DFT results

HSE06 ΔSCF on r2SCAN geometries gives the nearest metal to an H on metal at an O vacancy holding two H (charge +2) in a-In-Ga-O (cation ratio In:Ga = 1:1) (remark: not checked against measurements; a learned potential made the glass; without the cell's charged background, about 0.2 eV higher per unit of positive charge; some sites aren't minima in HSE06) a core-level Ga 2p binding-energy shift (relative to its element's mean in the defect-free film, mean over 4 sites where that is Ga) of 0.35 eV, a core-level Ga 2p binding-energy shift (relative to its element's mean in the defect-free film, lowest of 4 sites where that is Ga) of 0.15 eV and a core-level Ga 2p binding-energy shift (relative to its element's mean in the defect-free film, highest of 4 sites where that is Ga) of 0.84 eV.
LAK ΔSCF on r2SCAN geometries predicts that a Ga atom (neighbours O at 1.82, 1.83 and 1.84 Å; H at 1.67 Å; nearest metal Ga at 3.18 Å; 1.67 Å from the defect) at an O vacancy holding one H (charge +1; as H on metal; the missing O was bonded to 2 In and 1 Ga; nearest metals Ga at 1.9 Å, In at 2.1 Å, In at 2.5 Å, Ga at 3.3 Å and In at 3.7 Å) in a-InGaZnO₄ (low density, 4.75 g/cc) (remark: not checked against measurements; a learned potential made the glass; without the cell's charged background, about 0.2 eV higher per unit of positive charge) has a core-level Ga 2p binding-energy shift (relative to its element's mean in the defect-free film) of 0.50 eV.
r2SCAN ΔSCF gives gallium-site zinc (Zn_Ga) in CuAu-I ordered In₀.₅Ga₀.₅As (In and Ga in alternate (001) planes (the real alloy is mostly random), charge -1, atom: Ga with 4 As at 2.44 to 2.49 Å, 4.2 Å from the defect) (remark: such values missed their lab check, which had only other elements; one k-point can split like atoms by about 0.3 eV) a core-level Ga 2p binding-energy shift (relative to the perfect crystal) of -0.26 eV, an initial-state part of the Ga 2p shift (relative to the perfect crystal) of -0.26 eV and a final-state (screening) part of the Ga 2p shift (relative to the perfect crystal) of 0.00 eV.
LAK ΔSCF on r2SCAN geometries predicts that a Ga atom (with a share of the trapped electrons; neighbours O at 1.83, 1.86 and 2.04 Å; nearest metal Ga at 2.41 Å; 1.7 Å from the defect) at an O vacancy holding one H (charge -1; as H on metal; the missing O was bonded to 1 In, 2 Ga and 1 Zn; nearest metals Ga at 1.7 Å, Ga at 1.7 Å, Zn at 1.9 Å, In at 2.6 Å and Ga at 3.2 Å) in amorphous multicomponent oxide with In, Ga and Zn cations in a mole ratio of 1:3:6 (remark: not checked against measurements; a learned potential made the glass; metals trap two of the electrons, and in HSE06 such forms are almost never as stable as charge +1; without the cell's charged background, about 0.2 eV higher per unit of positive charge) has a core-level Ga 2p binding-energy shift (relative to its element's mean in the defect-free film) of -0.66 eV.
PBEsol ΔSCF on r2SCAN geometries predicts that phosphorus on the gallium site (P_Ga) in zinc-blende GaP (charge +2, atom: Ga with 4 P at 2.34 to 2.44 Å, 3.9 Å from the defect) (remark: such values missed their lab check, which had only other elements) has a core-level Ga 2p binding-energy shift (relative to the perfect crystal) of 0.62 eV.
LAK ΔSCF on r2SCAN geometries predicts that a Ga atom (with a share of the trapped electrons; neighbours O at 1.89, 1.91 and 1.95 Å; nearest metal In at 2.64 Å; 1.43 Å from the defect) at an O vacancy (charge 0; the missing O was bonded to 1 In and 2 Ga; nearest metals Ga at 1.4 Å, In at 1.7 Å, Ga at 2.9 Å, Zn at 3.3 Å and Ga at 3.4 Å) in amorphous multicomponent oxide with In, Ga and Zn cations in a mole ratio of 1:2:1 (remark: not checked against measurements; a learned potential made the glass) has a core-level Ga 2p binding-energy shift (relative to its element's mean in the defect-free film) of -0.51 eV.
PBEsol ΔSCF on r2SCAN geometries gives hydrogen at an interstitial site (Hᵢ) in zinc-blende GaAs (charge -1, atom: Ga with 1 H at 1.66 Å and 4 As at 2.44 to 2.91 Å, 1.7 Å from the defect) (remark: such values missed their lab check, which had only other elements; one k-point can split like atoms by about 0.3 eV) a core-level Ga 2p binding-energy shift (relative to the perfect crystal) of -0.68 eV.
LAK ΔSCF on r2SCAN geometries gives a Ga atom (neighbours O at 1.82, 1.85, 1.85 and 1.89 Å; nearest metal Zn at 2.97 Å) in amorphous multicomponent oxide with In, Ga and Zn cations in a mole ratio of 1:1:2 (defect-free, quenched sample 2) (remark: not checked against measurements; a learned potential made the glass) a core-level Ga 2p binding-energy shift (relative to its element's mean in the defect-free film) of -0.09 eV.
PBEsol ΔSCF on HSE06 geometries gives a Ga atom (bonded to 3 O at 1.86 to 1.89 Å and 1 N at 1.88 Å; bonded to the added N; 0.4 Å into the amorphous Al2O3 from the interface) at an O vacancy with added NH (charge 0; at the interface) in a stack of amorphous Al2O3 on amorphous InGaZn4O7 (remark: atoms' shifts narrowly missed their lab check; one small model of the interface; includes a wider rearrangement of the stack; atoms move off their sites; includes this model's interface dipole) a core-level Ga 2p binding-energy shift (relative to the mean line inside the amorphous InGaZn4O7 without the defect) of 0.23 eV, an initial-state part of the Ga 2p shift (relative to the mean line inside the amorphous InGaZn4O7 without the defect) of 0.12 eV and a final-state (screening) part of the Ga 2p shift (relative to the mean line inside the amorphous InGaZn4O7 without the defect) of 0.11 eV.
r2SCAN ΔSCF predicts that the nearest metal to an H on metal at an O vacancy holding one H (charge +1) in a-In-Ga-O (cation ratio In:Ga = 1:5) (remark: not checked against measurements; a learned potential made the glass; without the cell's charged background, about 0.2 eV higher per unit of positive charge; some sites include a lasting rearrangement of the glass) has a core-level Ga 2p binding-energy shift (relative to its element's mean in the defect-free film, mean over 6 sites where that is Ga) of 0.14 eV, a core-level Ga 2p binding-energy shift (relative to its element's mean in the defect-free film, lowest of 6 sites where that is Ga) of -0.30 eV, a core-level Ga 2p binding-energy shift (relative to its element's mean in the defect-free film, highest of 6 sites where that is Ga) of 0.48 eV, a core-level Ga 2p binding-energy shift (relative to its element's mean in the defect-free film, mean over the 3 sites where it's bonded to 3 O and 1 H) of 0.09 eV and a core-level Ga 2p binding-energy shift (relative to its element's mean in the defect-free film, mean over the 3 sites where it's bonded to 4 O and 1 H) of 0.19 eV.
r2SCAN ΔSCF predicts that a Ga atom (with a share of the trapped electrons; neighbours O at 1.87, 1.89 and 1.97 Å; nearest metal Ga at 2.38 Å; 3.97 Å from the defect) at interstitial H (charge -1; as a hydroxyl; nearest metals Ga at 2.4 Å, Ga at 2.4 Å, Ga at 2.5 Å, Ga at 2.5 Å and Ga at 2.6 Å) in a-Ga-Zn-O (cation ratio Ga:Zn = 2:1) (remark: not checked against measurements; a learned potential made the glass; metals trap two of the electrons, and in HSE06 such forms are almost never as stable as charge +1; without the cell's charged background, about 0.2 eV higher per unit of positive charge) has a core-level Ga 2p binding-energy shift (relative to its element's mean in the defect-free film) of -0.42 eV.
HSE06 ΔSCF on r2SCAN geometries gives hydrogen at an interstitial site (Hᵢ) in monoclinic Ga₂O₃ (charge +1, atom: Ga with 4 O at 1.80 to 1.94 Å, 2.4 Å from the defect) (remark: such values missed their lab check, which had only other elements) a core-level Ga 2p binding-energy shift (relative to the same site in the perfect crystal) of 0.74 eV and a core-level Ga 2p binding-energy shift (relative to the mean over Ga's sites in the perfect crystal) of 0.78 eV.